First-principles data

When a Zn atom (neighbours O at 1.90, 1.95, 1.97 and 2.10 Å; nearest metal Zn at 2.75 Å) in a-In–Ga–Zn–O with cation ratio In:Ga:Zn = 1:3:6 (quenched sample no. 2, free of defects) is calculated with r²SCAN (remark: not checked against measurements; a learned potential made the glass), the initial-state contribution to the Zn 1s binding energy shift from the average over Zn atoms in the defect-free film is 0.09 eV.

When paired La_Zr and V_O at the 180° DW on (100) in o-ZrO2 (Pca2_1) (with the tetragonal pattern reversed and the polar layers in register, charge +1, defect at (0, 0, 0) and (0.25, -0.25, 0.25) of the non-polar parent's cell, 3-fold O site, one defect per 51 Å² of wall) is calculated with HSE06 on r2SCAN+rVV10 geometries (remark: not checked against measurements; the wall slides freely from some places; uncorrected for its images' field, which can attract the wall), the Eb to the domain wall (positive if attractive) is 1.560 eV.

We ran r²SCAN on C replacing Si at the coherent interface between C54-TiSi2(001) and O-terminated α-quartz SiO2(0001) (substituting on the most compressed Si site, one solute atom per 0.59 nm², matched at 1:1 surface cells, rotated by 0.1°, SiO2 strained by -2.9% and -3.4%, with a the shortest axis and c the longest) (remark: not checked against measurements; an idealized interface, with no sites tried inside the SiO2; the solute relaxes over 1 Å off that site) and found that its energy change on moving the solute from a substitutional site in bulk TiSi2 to the segregation site is -2.27 eV.

We ran rev-vdW-DF2 on arsenopyrite-type RhP2 (remark: not checked against measurements) and found that its E_form (from solid Rh and black phosphorus) is -0.68 eV per atom.